Calculated properties

Be₄Se₃O in Amm2 by r2SCAN-L => V/N 14.9 Å³ per atom
TiAs in P6₃/mmc, under 5 GPa by DFT-r2SCAN => density of states within about 0.2 eV of the Fermi energy 0.424 states/eV per atom
hexagonal MoP, +1.5% isotropic strain within the (112̄0) plane by DFT-r2SCAN => cell parameter a 3.264 Å, c-axis lattice parameter 3.227 Å, ρ_calc 7.172 g cm⁻³, mean nearest-neighbour distance 2.467 Å, min. P–1NN distance 2.467 Å, distance from P to its farthest first-shell neighbor 2.481 Å; vs expt.: unstrained MoP (hP2, P-6m2): a = 3.23 Å; unstrained MoP (hexagonal, P-6m2): density 7.34 g/cm³ (298 K)
YCuAl₂ in Cmcm by SevenNet-l3i5 (machine-learned potential) (remark: doubtful: it relaxed to a cell whose proportions differ from the given one's by over 8%) => bulk modulus B 87 GPa
CuNiIn3 in P3m1 by DFT-HSE06 (remark: doubtful: it includes the strain energy of another functional's geometry) => ΔHf -0.16 eV/atom
Ta₂NbAl₉ in Fmmm by r2SCAN-L => V/N 15.6 Å³ per atom
In₃AlAs₄ in P3m1, +0.75% isotropic strain within the (0001) plane by PET-OMAD-S (machine-learned potential) => V/N 27.1 Å³ per atom
RbLaTl₂I₆ in R3 by DFT-PBEsol => bulk modulus B 11 GPa